| formula | space group | system | measured | functional | remark | result |
|---|---|---|---|---|---|---|
| In2BAl3N6 | Cm | - | - | DFT (LDA) | - | ΔEf -1.0 eV per atom |
| Au | - | - | - | rSCAN | - | DOS near EF (about ±0.2 eV) 0.270 states/eV per atom; average electron speed at the Fermi level 14.26 10⁵ m/s |
| B2 RbI | - | - | RbI (Fm-3m): electronic permittivity = 2.6 (square of refractive index) | DFT-PBE | - | relative permittivity εr (electronic contribution, averaged over directions) 3.146 |
| Pb2TiVS6 | Pmm2 | - | - | DFT-PBE | doubtful: it includes the strain energy of another functional's geometry | ΔEf -0.7 eV per atom |
| NiCoIn | P63/mmc, hexagonal | - | - | PW91 | - | magnetic moment per atom 0.3 μB/atom |
| HfZrO4 | Pc, monoclinic | at 10 GPa | - | DFT-PBEsol | doubtful | me* 1.72 mₑ |
| Al4PAs3 | Pmm2, orthorhombic | +1% biaxial strain in the (001) plane | - | PET-MAD-S 1.6 (machine-learned potential) | - | strain-induced change in total energy 1.502 meV/atom; mean biaxial stress (tension positive) 1.069 GPa |
| CdHgZn2Se4 | P3m1, trigonal | - | - | Stillinger-Weber (force field) | - | volume per atom 25 A^3/atom |